DFT results

DFT-r2SCAN gives Ba2La4FeCo (space group R3m, no. 160) ((1,1) superlattice) a formation energy per atom of 0.2 eV per atom.
DFT-PBEsol gives LaAuO2 (space group P63/mmc, no. 194) an atomic volume of 19 Å³/atom.
DFT-HSE06 predicts that InBiSe2 (space group R-3m, no. 166) has a formation energy per atom of -0.4 eV per atom.
DFT (LDA) predicts that YGe2 (space group P6/mmm, no. 191) has a formation energy per atom of -0.6 eV per atom.